First-principles data

We ran PBE on Sn3GeO8 (Cm) and found that its formation enthalpy is -1.40 eV atom⁻¹. When Ca2ZrSnO6 (Fm-3m) is calculated with MACE-MPA-0 (machine-learned potential), the formation enthalpy is -2.75 eV atom⁻¹. We ran MACE-MPA-0 (machine-learned potential) on GeGaSbSe4 (I-4m2) and found that its formation enthalpy is -0.22 eV atom⁻¹. When PdCuSn2 (P-3m1) is calculated with SevenNet-0 (machine-learned potential), the formation enthalpy is -0.29 eV atom⁻¹. When CaZn2Sb2 (P-3m1) is calculated with PBE, the formation enthalpy is -0.45 eV atom⁻¹. When Co3Cu3Sn2 (R-3m) is calculated with PW91, the formation enthalpy is 0.19 eV atom⁻¹. When AgThCuS3 (Cmcm) is calculated with optB86b-vdW (remark: doubtful: it includes the strain energy of another functional's geometry), the formation enthalpy is -1.11 eV atom⁻¹. When TaSbO5 (Pmmm) is calculated with revTPSS (remark: doubtful: it includes the strain energy of another functional's geometry), the formation enthalpy is -1.98 eV atom⁻¹. We ran PBEsol on TiMn6Al3As3 (P-6m2) and found that its formation enthalpy is -0.31 eV atom⁻¹. We ran PBE on PtNi3Si4 (Pmc21) and found that its formation enthalpy is -0.54 eV atom⁻¹. We ran r2SCAN+rVV10 on an atomically thin sheet of MoTeSe (remark: doubtful: it includes the strain energy of another functional's geometry) and found that its formation enthalpy is -0.44 eV atom⁻¹. When Cd4Sb2O (I4/mmm) is calculated with MACE-MPA-0 (machine-learned potential), the formation enthalpy is -0.24 eV atom⁻¹. When Hf3Nb2Se10 (I4/mmm) is calculated with r2SCAN, the formation enthalpy is -0.82 eV atom⁻¹. We ran LDA on Ga2AlBP4 (Pm) (remark: doubtful: it includes the strain energy of another functional's geometry) and found that its formation enthalpy is -0.30 eV atom⁻¹. When Al3Ga3N4P2 (Amm2) is calculated with PBE+D3(BJ), the formation enthalpy is -0.31 eV atom⁻¹. When ZrSiC2 (P3m1) is calculated with AM05 (remark: doubtful: it includes the strain energy of another functional's geometry), the formation enthalpy is -0.03 eV atom⁻¹. When Ti6GaAl5 (C2/m) is calculated with r2SCAN (remark: doubtful: it includes the strain energy of another functional's geometry), the formation enthalpy is -0.47 eV atom⁻¹. When PdSe2 (Pa-3) is calculated with PBE, the formation enthalpy is -0.25 eV atom⁻¹. When SbMnSe3 (C2/m) is calculated with r2SCAN (remark: doubtful: it includes the strain energy of another functional's geometry), the formation enthalpy is -0.37 eV atom⁻¹. We ran WC on RuIr2NbO8 (Imm2) (remark: doubtful: it includes the strain energy of another functional's geometry) and found that its formation enthalpy is -1.37 eV atom⁻¹. We ran LDA on ZnSiPAs (I212121) and found that its formation enthalpy is -0.19 eV atom⁻¹. We ran PBEsol on NbNi9Ga2 (P4/mmm) and found that its formation enthalpy is -0.36 eV atom⁻¹. We ran PBEsol on WMoO6 (Cmcm) (Cmcm order with 100% unlike pairs) and found that its formation enthalpy is -2.08 eV atom⁻¹. We ran LDA on MgZn2Se3 (P3m1) and found that its formation enthalpy is -0.83 eV atom⁻¹. When La3Pd3As4 (I-43d) is calculated with PBEsol, the formation enthalpy is -1.02 eV atom⁻¹. When Ti2MnSn (Fm-3m) is calculated with PBE (remark: doubtful), the formation enthalpy is -0.09 eV atom⁻¹. We ran PBE on ZnSn2CdO4 (P4mm) and found that its formation enthalpy is -1.24 eV atom⁻¹. When BaFe4Sb12 (Im-3) is calculated with PBEsol, the formation enthalpy is -0.26 eV atom⁻¹. We ran PBEsol on Zn3CTe (P3m1) and found that its formation enthalpy is 0.46 eV atom⁻¹. We ran r2SCAN on In2O3 (Pnma) and found that its formation enthalpy is -1.65 eV atom⁻¹. Experiment gives In2O3 (Ia-3) a formation enthalpy of -907.1 kJ/mol (298 K). We ran MS2 on beta-Sn3N4 (remark: doubtful: it includes the strain energy of another functional's geometry) and found that its formation enthalpy is 0.20 eV atom⁻¹. When ZrMoN2 (P4/mmm) is calculated with PW91 (remark: doubtful: it includes the strain energy of another functional's geometry), the formation enthalpy is -0.94 eV atom⁻¹.